DFT results

When CaAlSiH (P3m1, no. 156) is calculated with HSE, the net spin moment is 0.00 μB per atom.